Calculated properties

## orthorhombic GeSe, Ru_Ge defect
r2SCAN+rVV10 results
remark: this charge state isn't settled
nearest-neighbour Ru–Ge distance, charge state -2: 2.40 angstrom
displacement of Ru from the lattice site in charge state -2: 1.01 angstrom

## diamond-cubic Ge [Fd-3m], interstitial Ru
r2SCAN results
nearest-neighbour Ru–Ge distance, charge state -1: 2.46 angstrom

## GeAsSe [Pnna], interstitial Ru
DD-RSH-CAM results
nearest-neighbour Ru–Ge distance, charge state -3: 2.41 angstrom